First-principles data

Hf5In (#189)
functional: DFT (PBEsol)
bulk modulus: 114 GPa

MgPtCuIn (#216)
functional: PET-OMAD-S (machine-learned potential)
bulk modulus: 114 GPa

half-Heusler TiIrAs
functional: DFT-LDA
bulk modulus: 197 GPa

ZrTiPt (Imma)
functional: PET-OMAD-S (machine-learned potential)
bulk modulus: 145 GPa

Sr2AgMg (#38)
functional: DFT (PBEsol)
bulk modulus: 24 GPa

Rb2Sc2F4Br3Cl (#107)
functional: DFT (PBEsol)
bulk modulus: 42 GPa

TaW3Mo4 (#47)
functional: HSE06 hybrid DFT
bulk modulus: 295 GPa

CaH2CdO2Cl2 (#156)
functional: DFT (PBEsol)
bulk modulus: 44 GPa

HfSc5Ru4Ga2 (#139)
functional: PET-OMat-S (machine-learned potential)
bulk modulus: 118 GPa

MgRhCuSn (F-43m)
functional: HSE06 hybrid DFT
bulk modulus: 125 GPa

CsCu3SSe (#156)
functional: HSE06 hybrid DFT
bulk modulus: 13 GPa

CuPdAs (#216)
functional: PET-OMat-S (machine-learned potential)
bulk modulus: 104 GPa

SrZn2GaSn (#44)
functional: DFT (PBEsol)
bulk modulus: 56 GPa

Mg2PdH4 (#139)
functional: PET-MAD-S 1.6 (machine-learned potential)
bulk modulus: 72 GPa

HfSn2GeO8 (#35)
functional: DFT (PBEsol)
bulk modulus: 208 GPa

LaYPt2 (#38)
functional: DFT (PBEsol)
bulk modulus: 103 GPa

Co2PdNi3As3 (Amm2)
functional: DFT (PBEsol)
bulk modulus: 197 GPa

Ti2SnSe6 (#164)
functional: rVV10
bulk modulus: 37 GPa

LaIr2Ga2 (#139)
functional: r2SCAN meta-GGA
bulk modulus: 127 GPa

RbOsF6 (#148)
functional: DFT (PBEsol)
bulk modulus: 12 GPa

HfSn3S5Se3 (#160)
functional: DFT (PBEsol)
bulk modulus: 38 GPa

Ba5Te3SSe (#8)
functional: SevenNet-0 (machine-learned potential)
bulk modulus: 34 GPa

In5GaP6 (#115)
functional: DFT (PBEsol)
bulk modulus: 69 GPa

La2Al3Si (#25)
functional: HISS
bulk modulus: 76 GPa